Computed values

compound, space group, case, functional, E_PBE − E_PBE(lower structure in the trial's report) [meV/atom]
CaMg2Bi2, No. 194, compare: structure, PBE against the same structure, 46
RhO(OH) (rhodium oxyhydroxide), No. 160, compare: structure, PBE against the same structure, 27
MgTeO4, No. 65, compare: structure, PBE against the same structure, 18
B2 LuAu, -, compare: structure, PBE against the same structure, 4